Computed values

WCo7 (P-6m2), at 300 K
functional: r²SCAN
remark: metallic, and in good metals electrons carry most of the heat; the lattice part leaves out scattering by electrons, so may be too high
electronic contribution to the thermal conductivity (WF law, PBEsol, 300 K): 27 W/m·K
κ_lat: 8.5 W/m·K
lattice thermal conductivity κ_l in the absence of isotopic disorder: 8.5 W/m·K
polycrystalline lattice thermal conductivity (100 nm grain size): 6.4 W/m·K
lattice thermal diffusivity (D_lat): 2.5 mm²/s
isochoric heat capacity Cv: 3.45 MJ/(m³ K)
anharmonic phonon line width in % of frequency (heat-capacity-weighted average): 0.90

CaMgAsO4F (C2/c)
functional: r²SCAN
wavenumber of the most intense Raman band: 844 1/cm
area fraction of the most intense Raman line in per cent: 40
scattering efficiency of the strongest Raman line: 97 ×10⁻⁹ per cm per sr
Raman efficiency summed over all modes: 240 ×10⁻⁹ per cm per sr
isotropic average of the electronic dielectric tensor: 2.81

SnAg2TeS2 (Cmc2_1), p-type transport
functional: HSE06 with spin–orbit coupling
maximum PF/τ at 300 K: 8.3 ×10¹⁰ W/(m K² s)
maximum PF/τ at 600 K: 24 ×10¹⁰ W/(m K² s)
maximum PF/τ at 900 K: 38 ×10¹⁰ W/(m K² s)

BiLuO3 (C2/c)
functional: r²SCAN
high-frequency relative permittivity: 4.64
ionic dielectric constant: 21.1
index of refraction (n): 2.15
optical anisotropy Δn: 0.104
reflectivity below the band gap: 0.134
electronic contribution to the polarizability: 10.1 Å³ per formula unit

2H-PbI2
functional: r2SCAN+rVV10
mean on-site force constant Φ_ii of Pb: 53 N/m
mean on-site force constant Φ_ii of I: 40 N/m

LiNbO3-type TiZnO3 (R3c), at 600 kelvin
functional: r²SCAN
Λ_median of heat-carrying phonons: 14 nm
median group velocity v_g of the heat carriers: 3.6 km/s
τ_median of heat-conducting phonons: 3.5 ps

CrCuSrS3 (Cmcm), at 600 kelvin
functional: r²SCAN
3rd-order/2nd-order force ratio in percent for thermal displacements with classical statistics: 29
% of heat-carrying phonon scattering from 4ph processes: 18
100 × κ_C/(κ_P + κ_C): 12

PtCuY2Ba2O8 (Pnma)
functional: r²SCAN
mean on-site force constant Φ_ii of Ba: 94 N/m
mean on-site force constant Φ_ii of Y: 241 N/m
mean on-site force constant Φ_ii of Cu: 178 N/m
mean on-site force constant Φ_ii of Pt: 611 N/m
mean on-site force constant Φ_ii of O: 160 N/m